Simulation summary

r2SCAN+rVV10 predicts that the (101̄2) face of iridium diboride (IrB₂) in P6₃/mmc has a surface energy γ of 1.9 J/m^2. r²SCAN gives Ge: germanium with 1 B, 1 Sn and 2 H added, and 3 Ge removed, in charge state −1, structure 2cacdc a ΔE vs. initial structure of -1.89 eV. r2SCAN+rVV10 gives ThN₂H₂(201̄) in P2₁/m a surface energy γ of 0.6 J/m^2. PBE gives the (110) surface of CeRe2 in Fd-3m a surface energy γ of 1.9 J/m^2. PBE predicts that Al₂Ir₂La(001) in P4/nmm has a surface energy γ of 1.4 J/m^2. r²SCAN predicts that Ni₂LaBaC₄ in Amm2 has a mass per unit volume of 6.18 g/cm³, a cohesive energy E_c of 5.94 eV/atom and a Fermi-level density of states of 0.37 per eV per atom. HSE06+D3 gives SnPbP₂S₆ in P2₁ a computed minimum direct band gap of 2.51 eV, a mass per unit volume of 4.40 g/cm³ and an energy relative to competing phases of 1 meV atom⁻¹. r2SCAN+rVV10 gives CoAuSn2 in P-3m1 an E_f of -0.1 eV/atom.